Computed values

We ran r²SCAN on Hf₃AlC₂ [R3̄m] and found that its bulk modulus K is 165 GPa.
We ran r²SCAN on SrCaNi [Cmcm] and found that its volume is 32 Å³ per atom.
When thallium(I) metavanadate (TlVO₃) [P1̄] is calculated with r²SCAN, the computed direct gap Eg^dir is 2.76 eV.
When the (223̄) surface plane of Ti₅Fe₂Ru₈Sn₂Si₃ [C2/m] (non-spin-polarized) is calculated with r²SCAN+rVV10, the specific surface energy is 2.8 J m⁻².
We ran r²SCAN on CrZr₁₅O₇N₁₇ [P1] and found that its bulk modulus K is 189 GPa.
We ran r²SCAN on RhBi2 [P21/c] and found that its ΔHf is -0.2 eV atom⁻¹.
We ran r²SCAN+rVV10 on Mg₂VS₃ [P3̄m1] and found that its largest site-resolved magnetic moment is 2.40 μB, its spontaneous magnetization is 0.11 T and its min(E_non-FM) − EFM is -165 meV per magnetic atom.
We ran HSEsol on Ag₁₆Mg₇PdSi₈Se₃₂ [Cm] and found that its computed bandgap energy is 0.9 eV.
We ran r²SCAN on CaNdAlO4 [Cmcm] (remark: 4f moments left out) and found that its magnetization M is 0.0 μB/atom.
We ran r²SCAN on the (110) surface plane of TbOs₂P [P2₁/c] and found that its specific surface energy is 1.3 J m⁻².
We ran HSEsol on Ti₁₆Ge₈O₄₇Te [P1] and found that its magnetization M is 0.0 μB/atom.
We ran PBEsol on Hf6TiN8 [Fm-3m] and found that its volume is 12 Å³ per atom.